[HSE06@PBE] Sb2Te3, two-dimensional (2D) nanosheet, -1.6% uniaxial strain along a shortest lattice vector: computed band gap = 1.06 eV